Calculated properties

amorphous SiO2 with 4.1 OH/nm², reaction O-[C4H12NSi]* + HfCp(OMe)3 → O-Hf(C5H5)(OMe)2* + [C4H12NSi]OMe (HfCp(OMe)3 = (cyclopentadienyl)trimethoxohafnium) at a full inhibitor layer of bis(dimethylamino)dimethylsilane (bound by SiMe2(NMe2)2 + H* → SiC4H12N* + C2H7N; 2.1 per nm²), 1.45 nm² cell
functional: r2SCAN+rVV10
remark: not checked against measurements; an unconfirmed saddle; one patch of a glass that a learned potential made; the slab has a lower form
TS energy relative to separated reactants: 0.83 eV
activation barrier from the adsorbed state: 1.59 eV